LuScCo6B4 in P6/mmm was studied in r²SCAN, where its maximum local moment m_max equals 0.55 μ_B, its magnetic polarization J equals 0.05 T, its magnitude of the spin polarization at the Fermi level equals 4 % and its ferromagnetic stabilization energy relative to the lowest competing magnetic order equals -8 meV per magnetic atom. Within r²SCAN, IrAgIn4 in I4/mcm is found to have a theoretical density of 9.91 g/cm³, an energy above the convex hull of competing phases of 51 meV atom⁻¹, a cohesive energy per atom of 3.41 eV/atom and an electronic density of states at the Fermi level N(EF) of 0.49 per eV per atom. Within r²SCAN, MgGa2Te4 in I-4 is found to have a calculated energy band gap of 1.84 eV. Within r²SCAN+rVV10, HoScO2Br2 in P2/c (remark: 4f moments left out) is found to have a net magnetic moment μ of 0.00 μB/atom. Within HSE, NaCuS in P4/nmm is found to have a calculated Eg (direct) of 1.69 eV. Within r²SCAN, Cs2CO3 in P21/c is found to have a ΔEf of -1.88 eV/atom. As measured, it has a formation enthalpy of -274.2 kcal/mol (298 K). Within r²SCAN, Gd2Ru6Zn11 in R-3m is found to have a theoretical density of 9.14 g/cm³, an energy above the convex hull of competing phases of 22 meV atom⁻¹, a cohesive energy per atom of 3.47 eV/atom and an electronic density of states at the Fermi level N(EF) of 0.63 per eV per atom. K4Na4O(O2)3 in P-6m2 was studied in r²SCAN, where its ΔEf equals -1.18 eV/atom. Within GGA-PBE, CdZrF6 in Fm-3m is found to have a net magnetic moment μ of 0.00 μB/atom. Within HSE, Na2CuCdF7 in Imma is found to have a ΔEf of -2.25 eV/atom. Ru2ZrIn in Fm-3m was studied in GGA-PBE, where its ΔEf equals -0.35 eV/atom. AgFe2F7 in Cmc21 was studied in r²SCAN+U, where its theoretical density equals 4.17 g/cm³. Within PBEsol+DMFT at 600 K with a fixed double counting, filled skutterudite LaFe4Sb12 (double counting: fixed, kelvin: 600) is found to have a proportion of states on the magnetic ions at the poorer edge of the DMFT band gap, defined as 0 if the gap is absent or set by a broad band of 0.0 %. Pd2TeO6 in P312 was studied in r²SCAN, where its energy above the convex hull of competing phases equals 6 meV atom⁻¹. Within r²SCAN, Ca2NiN2 in I4/mmm is found to have a theoretical density of 3.62 g/cm³, an energy above the convex hull of competing phases of -55 meV atom⁻¹ and a cohesive energy per atom of 4.53 eV/atom. Within HSE06+D3, Zn2TiSe4 in I-42m is found to have a volume of 24.2 A^3/atom. EuB2O3F2 in P31m was studied in PBEsol with Hubbard-I f levels, where its calculated band gap in the Hubbard-I approximation (zero or set by a 4f level) equals 4.2 eV. Ag2CdSnSe4 in Pmn21 was studied in HSE, where its calculated Eg (direct) equals 0.80 eV. Lu2BeO4 in P21/m was studied in HSE, where its calculated energy band gap equals 5.60 eV. tapiolite FeTa2O6 was studied in r²SCAN+U, where its modulus of rigidity (G) equals 88 GPa and its Young's modulus equals 231 GPa. Ta2Nb2Pd in Fmmm was studied in r²SCAN, where its modulus of rigidity (G) equals 42.5 GPa and its Young's modulus equals 119 GPa. P4S6 in P21/m was studied in r²SCAN+rVV10, where its volume equals 23.6 A^3/atom. Within HSE, Li3N in Fm-3m is found to have a calculated Eg (direct) of 5.87 eV, a theoretical density of 1.92 g/cm³ and an energy above the convex hull of competing phases of 138 meV atom⁻¹. In the lab, Li3N (P6/mmm) shows a density of 1.28 g/cm³. LiAuBr4 in C2/c was studied in HSE06+D3, where its volume equals 26.4 A^3/atom. Na4Co3O8 in P1 was studied in r²SCAN (remark: the magnetic order is undecided), where its maximum local moment m_max equals 2.68 μ_B, its magnetic polarization J equals 0.00 T and its ferromagnetic stabilization energy relative to the lowest competing magnetic order equals -407 meV per magnetic atom. LuReC2 in Pnma was studied in r²SCAN, where its volume equals 12.0 A^3/atom. CaAl2Si2-type BaCd2As2 was studied in r²SCAN+rVV10, where its volume equals 27.2 A^3/atom. Within r²SCANh, Y4P3 in R-3m is found to have a volume of 25.1 A^3/atom. Within r²SCAN+rVV10, SiAs2 in Fmm2 is found to have a theoretical density of 4.53 g/cm³, an energy above the convex hull of competing phases of 132 meV atom⁻¹, a cohesive energy per atom of 3.62 eV/atom and an electronic density of states at the Fermi level N(EF) of 0.14 per eV per atom. Experimentally, SiAs2 (Pbam) has a density of 4.3 g/cm³. Within r²SCAN, MgPd2Zn in P4/mmm is found to have a ΔEf of -0.66 eV/atom. Within HSE, montroydite (HgO) in Pnma is found to have a calculated Eg (direct) of 2.93 eV. AsClF6 in P1 was studied in r²SCAN+D4, where its volume equals 16.1 A^3/atom.